Simulation summary

first transition state in the aqueous cleavage of the Zn-O bond of Zn(OH)(H2O)2-OGa(OH)2(H2O) (a cluster model of an oxide of In, Ga, Zn or Sn, such as IGZO or ITO) by HF2⁻, 3 further explicit waters, etchant at 1 mol/L, a path on which the metal first binds the new group; at this point: Zn-F forms
functional: ωB97M-V/SMD//B3LYP-D4
Zn-O WBO (bond to leaving group): 0.14

the reaction AlH(Me-amd)* → Al(Me-amd)* + H* on Al-terminated NiAl(100), Me-amd: N,N'-dimethylacetamidinate
functional: harmonic transition-state theory on rev-vdW-DF2
remark: this method missed its lab check on barriers
log10 of the rate constant of the forward reaction in s⁻¹ at 200 °C: 5.4
log10 of the rate constant of the forward reaction in s⁻¹ at 300 °C: 6.7
log10 of the rate constant of the forward reaction in s⁻¹ at 400 °C: 7.7
log10(k_rev/s⁻¹) at 300 °C, per site at unit coverages: 5.6

β-Si3N4(0001) with surface group densities of 6.0 nm⁻² for NH2 and 6.0 nm⁻² for NH, etch step (*N)2(*NH)SiF + HF(g) + H2O(g) → (*N)2SiF2···*NH2 + H2O(g) (HF adding across the Si-N back bond (to *NH), with H2O as the proton's relay; biaxially strained by -4%), supercell cross-section 1.38 nm²
functional: r2SCAN+rVV10
remark: other bonds change too
change in zero-point energy from the adsorbed reactant to the transition state: 0.03 eV
zero-point energy correction to the TS energy with respect to the isolated reactants: 0.17 eV
ZPE correction to the reaction energy (separated reactants → separated products): 0.14 eV

amorphous indium-zinc oxide (1:3 In:Zn), Zn atom (bonded to 4 O; 3.38 Å from the defect) at interstitial H (charge -1; as H on metal; nearest metals Zn at 1.6 Å, In at 1.9 Å, Zn at 2.4 Å, Zn at 3.1 Å and Zn at 3.4 Å)
functional: LAK on r2SCAN geometries
remark: such values missed their lab check; a learned potential made the glass; usually not the lowest form at this charge; the sign means little, as η is near 1
⁶⁷Zn NMR quadrupolar coupling parameter C_Q: 17.5 MHz

a free-standing (-111) film of 6 cation layers cut from monoclinic (P21/c) ZrO2, bare, doped with 2 Sc for Zr and 1 O vacancy per 44 Å² cell, dopants in the second cation layer
functional: r2SCAN+rVV10
remark: not checked against measurements; includes a move of the O vacancy to the surface
mean bond-vector displacement upon doping in cation plane 1 from the face nearest the dopants: 0.82 angstrom
mean bond-vector displacement upon doping in cation plane 2 from the face nearest the dopants: 0.33 angstrom
mean bond-vector displacement upon doping in cation plane 3 from the face nearest the dopants: 0.16 angstrom
mean bond-vector displacement upon doping in cation plane 4 from the face nearest the dopants: 0.08 angstrom
mean bond-vector displacement upon doping in cation plane 5 from the face nearest the dopants: 0.05 angstrom
mean bond-vector displacement upon doping in cation plane 6 from the face nearest the dopants: 0.03 angstrom

perovskite SrTiO3 with 4 Ca for Sr and 4 Zr for Ti in 8 formula units, one quasi-random cell, stress-free, space group P1
functional: r2SCAN+rVV10
remark: not checked against measurements
relative contribution of O orbitals to the VB edge: 0.96
fractional contribution of titanium to the conduction band edge: 0.84
fractional contribution of oxygen to the conduction band edge: 0.07
fractional contribution of zirconium to the conduction band edge: 0.07

cobalt aluminide (CoAl) (space group Pm-3m), constant hydrostatic P = 4 GPa, tension ∥ [111], other σij relaxed, σ and ε referenced to the state under P alone
functional: RPBE
true tensile stress σ at ε = 15%: 26.3 GPa
true tensile stress σ at ε = 17.5%: 27.4 GPa
true tensile stress σ at ε = 20%: 28.1 GPa
true tensile stress σ at ε = 22.5%: 28.5 GPa
true tensile stress σ at ε = 25%: 28.6 GPa
true tensile stress σ at ε = 27.5%: 28.6 GPa

gaseous AsO2Br, name: bromodioxoarsenic
functional: binary-encounter-Bethe (BEB) theory on G0W0 levels//ωB97X-D3(BJ)
remark: not checked against measurements
σ_ion (total, electron impact, 100 eV): 9.64 Å²
σ_ion (total, electron impact, 200 eV): 7.82 Å²
σ_ion (total, electron impact, 500 eV): 4.66 Å²
σ_ion (total, electron impact, 1000 eV): 2.84 Å²